Computed values

formula, theory, result
CH3CH2CH2CH adsorbed on Al-terminated Ni2Al3(10-11), rev-vdW-DF2, shortest bond from adsorbate C to surface Al 2.03 Å; longest C-C bond length within the adsorbate 1.53 Å
CH3CNC(CH2)CH2 adsorbed on Al/Cu-terminated θ-CuAl2(101), rev-vdW-DF2, shortest bond from adsorbate C to surface Al 2.03 Å; shortest bond from adsorbate N to surface Al 2.00 Å; shortest bond from adsorbate N to surface Cu 2.19 Å; shortest bond from adsorbate C to surface Cu 2.21 Å; longest C-C bond length within the adsorbate 1.50 Å; longest C-N bond length within the adsorbate 1.46 Å
CH₂CCH₂ on Al-terminated NiAl(100), rev-vdW-DF2, shortest bond from adsorbate C to surface Al 2.03 Å; C-H bond length within the adsorbate 1.10 Å; C-C bond length within the adsorbate 1.43 Å